First-principles data

Task: estimate the rev-vdW-DF2 result for gallium(III) chloride (GaCl$_{3}$) in P$\bar{1}$ (pressure: 2 GPa).
Answer: calculated band gap 3.4 eV

Task: estimate the GLLB-SC result for CsAlSe2O8 in P-3m1 (at 8 GPa).
Answer: calculated band gap 6.1 eV